DFT results

We ran GGA-PBEsol on polar orthorhombic (Pca21) Hf₀.₅Zr₀.₅O₂ with In on 12.5% of the cation sites and compensating vacancies on 3.12% of the O sites (fully relaxed at zero stress, one Hf₁₄Zr₁₄In₄O₆₂ special quasirandom structure, uniform switching path that exchanges the polar and spacer layers) (remark: not checked against measurements) and found that its ΔEsw (switching barrier) is 42.3 meV per formula unit, its energy of the switched state referenced to the as-built state, dopants staying on the same sites is 32.2 meV per formula unit and its Ps along c (ΔP/2) is 42.5 μC/cm2.
We ran DD-RSH-CAM on B on Y's site in YAG (Y3Al5O12) [Ia-3d] (remark: the carriers may be the host's own; a charge may not be stable; the host's gap may be too wide) and found that its (0/2-) thermodynamic transition level above the valence band edge is 7.29 eV and its (0/2-) thermodynamic transition level below the conduction band edge is 0.80 eV.
We ran r²SCAN+rVV10 on a zero-bias MIM junction of FE Hf₀.₅Zr₀.₅O₂(111) (Pca2_1) with Ru(0001) on both sides (6 cation layers, ordered alloy, hcp Ru strained to match the film, abrupt interfaces, single domain, P referenced to cubic fluorite, 1/2 extra F per outermost cation at the top interface, P pointing toward that interface) (remark: not checked against measurements; includes any change in the interface's reconstruction) and found that its energy change from the stoichiometric interface (relative to F2 at 0 K, uncorrected) is -4.01 eV per F added.
We ran r²SCAN with HSE06 band edges on Cl at an interstitial site in normal spinel magnesium aluminium oxide (at the chemical-potential limit giving the lowest formation energy, Δμ(Cl) = -1.2 eV (elemental reference)) (remark: a lower state may be missing; not converged with the cell's size; an unsure finite-size correction; not checked against measurements) and found that its formation energy (charge +3, Fermi level at VBM) is 3.08 eV.
When a Cl atom (in ClMo; bonded to Mo) of reacted MoCl5 (split into ClMo (on Mo) and 4 × Cl (on Mo)) on clean (110) surface of molybdenum (adsorbed at a surface density of 0.89 × 10¹⁴ per cm²) is calculated with RPBE ΔSCF on r²SCAN+rVV10 geometries (remark: not checked against measurements; other products may be lower; a charge-transfer final state, so the main line may lie higher), the Cl 2p3/2 binding energy shift relative to Cl bonded to H in gas-phase HCl (work function of the adsorbate-free surface added) is -4.98 eV.
When subsurface interstitial O under the Si-terminated tetragonal WSi2(112) surface (the most weakly bound atom of an adsorbed layer of 4.8 O atoms/nm² (4 per cell), with the others left on the surface, most stable site up to 2.15 Å deep) is calculated with RPBE on rescaled rev-vdW-DF2 geometries (remark: the same calculation in rev-vdW-DF2 missed its lab check on pure metals), the relative energy (on-surface oxygen taken as zero) is 2.53 eV.
When Ca/F co-substituted anatase TiO₂ with 1 Ca on the Ti sublattice and 2 F on the O sublattice per 8 f.u. (lowest-energy configuration in the search, zero-stress geometry, symmetry P-42m, a ≤ b along the parent anatase axes, single-domain crystal at constant strain, 0 K) is calculated with DFT-LDA (remark: the same calculation in r2SCAN+rVV10 missed its lab check), the mean static relative permittivity is 32.6, the static dielectric constant along a is 38.7, the static dielectric constant along b is 38.7 and the static permittivity εc is 20.5.
We ran r²SCAN+rVV10 on the reaction Hf(MeCp)2Me(OMe) → C14H19HfO* + H* (by C-H scission; Hf(MeCp)2Me(OMe) = methoxo(methyl)bis(methylcyclopentadienyl)hafnium) at a full inhibitor layer of 3-hexyne (bound by hexyne → C6H9* + ½ H2; 3.2 per nm²) on bare Ru(0001) (1.57 nm² cell) and found that its reacting C–H bond distance at the saddle point is 1.85 Å, its reacting H–Ru bond distance at the saddle point is 2.05 Å and its reacting C–Ru bond distance at the saddle point is 2.51 Å.